[PBEsol ΔSCF on r2SCAN+rVV10 geometries] hydroxylated α-Al2O3(0001), with 15.3 bridging OH per nm², B atom (bonded to 3 H, and to O of the surface) of intact adsorbed BH3, coverage 0.73 per nm² (remark: not checked against measurements): B 1s binding energy shift relative to B bonded to 3 H in gas-phase BH₃ = -4.73 eV
[HSE06 ΔSCF on r2SCAN geometries] low quartz (O₂Si), boron in an interstitial position, charge +1, atom: B with 3 O at 1.31 to 1.52 Å, part of the defect (remark: such values missed their lab check, which had only other elements): B 1s core-level binding energy shift relative to substitutional B on the Si site in charge state -1 = 3.15 eV